V5GaGe2 (I4/mcm, No. 140) was studied in r²SCAN, where its net magnetic moment equals 0.00 μB/atom. Y5ZnBi2 (Pnma, No. 62) was studied in r²SCAN+rVV10, where its net magnetic moment equals 0.12 μB/atom. Within r²SCAN+rVV10, KNiUTe3 (Cmcm) is found to have a net magnetic moment of 0.00 μB/atom. Na3MnCr3O8 (R-3m, No. 166) was studied in r²SCAN+U, where its net magnetic moment equals 0.00 μB/atom. Sc2Ag (I4/mmm) was studied in r²SCAN, where its net magnetic moment equals 0.56 μB/atom. MnCoCuZn (F-43m, No. 216) was studied in r²SCAN, where its net magnetic moment equals 1.27 μB/atom. Within r²SCAN, MnSnSb (Fddd, No. 70) is found to have a net magnetic moment of 1.07 μB/atom. Ti3VNi12 (P4/mmm) was studied in r²SCAN, where its net magnetic moment equals 0.08 μB/atom. TlCd3(CO3)4 (R32, No. 155) was studied in r²SCAN, where its net magnetic moment equals 0.00 μB/atom. Within r²SCAN, Sr5PtIn2 (Pbam, No. 55) is found to have a net magnetic moment of 0.08 μB/atom. Gd7Ti8O26 (P1, No. 1) was studied in r²SCAN+U, where its net magnetic moment equals 0.20 μB/atom. CePaSe2 (R-3m) was studied in r²SCAN, where its net magnetic moment equals 0.08 μB/atom.